First-principles data

| formula | symmetry | method | remark | average electron effective mass [m0] |
|---|---|---|---|---|
| Ba₃SSe₂ | #15 | DFT-PBEsol | doubtful | 0.41 |
| magnesium boron nitride (Mg₃BN₃) | #123 | MS0 | - | 0.30 |
| ordered Mg₁.₅Hg₀.₅MnTe₃ | #156 | r2SCAN+rVV10 | not the ground state | 0.17 |
| ordered Zn₀.₅Hg₀.₅S₀.₂₅Se₀.₇₅ | #156 | DFT-r2SCAN | doubtful: the gap is so narrow that the bands may be inverted | 0.05 |
| CsMg₄P₃ | #123 | DFT-PBEsol | - | 0.35 |
| SnSi₃GeO₉ | #5 | DFT-HSE06 | doubtful | 1.58 |
| Mg₂ZnIn₂Se₆ | #1 | LDA+U | - | 0.13 |
| RbLi₂F₃ | #71 | AM05 | doubtful: it relaxed to a cell whose proportions differ from the given one's by over 8% | 0.57 |
| SrAl₂Ge₂O₈ | #147 | DFT-HSE06 | - | 0.44 |
| Pb₄HgSe₂Te₃ | #160 | DFT-r2SCAN | doubtful | 0.24 |
| Rb2NaRhI4Br2 | C2/m | DFT-r2SCAN | doubtful | 0.97 |
| Cs2NaAsBr5Cl | I4mm | DFT-PBEsol | - | 0.41 |
| CsLiAuBi | #40 | DFT-r2SCAN | doubtful | 0.28 |
| ZnIn₄Sb₄S | #160 | HISS | - | 0.07 |
| LuInGa₂N₄ | #82 | DFT-r2SCAN | - | 0.21 |
| Ac4N2O2BrCl | C222 | HLE17 | - | 0.51 |
| SrAlInSnO₆ | #146 | TASK | - | 0.33 |
| FeSeS | #31 | DFT (LDA) | - | 1.32 |
| LiBaAs | P63/mmc | EV93 | - | 0.43 |
| Tl2Ga3P3S3 | Pm | optB88-vdW | doubtful: the gap is so narrow that the bands may be inverted | 0.08 |
| Na₂HfCl₄Br₂ | #87 | optB88-vdW | - | 2.43 |
| sodium hydrogen selenide (NaHSe) | #40 | DFT-PBEsol | - | 0.36 |
| ordered Mg₀.₂₅Zn₀.₇₅Se₀.₂₅Te₀.₇₅ | #160 | HLE17 | - | 0.16 |
| ordered Hg₀.₁₂₅Zn₀.₈₇₅S | #156 | TASK | - | 0.38 |
| Pb₂GaNbO₆ | #123 | DFT-r2SCAN | doubtful | 0.45 |
| CuGaSTe | I212121 | HISS | - | 0.19 |
| KAg₃HfSe₄ | #215 | GAM | - | 0.29 |
| CdAl4Sb4S | R3m | DFT-PBEsol | - | 0.12 |
| KSeO₂Cl | #11 | MGGAC | doubtful | 0.52 |
| InAlTe3 | Cc | rMS-RPBEl | - | 0.28 |
| Ag₃VS₂Se₂ | #35 | DFT (LDA) | doubtful | 3.29 |
| InMnGaF₆ | #149 | DFT-r2SCAN | - | 0.51 |